Computed values

compound & space group & system & theory & calculated band-gap energy [eV] \\
\hline
RaAgSF & P4/nmm & +1.5% uniaxial strain along [001] & HSEsol & 2.12 \\
Ta5In3 & Cmmm & - & HSE & 0.00 \\
tetragonal Mo2Ir3Zn & P4/mmm & - & vdW-DF-cx & 0.00 \\
cubic TaIrCu4 & F-43m & - & optB88-vdW & 0.00 \\